DFT results

At the r2SCAN+U level, monoclinic BaCa2CoF8 in P2/m, #10 shows a shear modulus of 28.9 GPa, a Young's modulus of elasticity of 77.1 GPa, a Poisson coefficient of 0.34, a crystallographic density Dx of 4.16 g/cm³, a bulk modulus under hydrostatic loading of 76.5 GPa and a universal anisotropy of 0.63.
At the r²SCAN level, CuTaO3 in Pnma shows a shortest Cu–O distance of 1.96 angstrom and a shortest Ta–O distance of 1.99 angstrom.
At the r²SCAN level, rhombohedral Ra2PbThO6 in R-3, #148 shows a n(Th 5f) per atom summed over filled states of 0.8, a centre of gravity of the occupied Th 5f states with respect to the top of the valence band of -1.42 eV, a n(O 2p) per atom summed over filled states of 5.0 and a centre of gravity of the occupied O 2p states with respect to the top of the valence band of -1.57 eV.
According to r2SCAN+rVV10, triclinic KCeHg2Br8 in P-1, #2 has a shortest Hg–Br distance of 2.51 angstrom, a shortest Ce–Br distance of 2.88 angstrom and a shortest K–Br distance of 3.24 angstrom.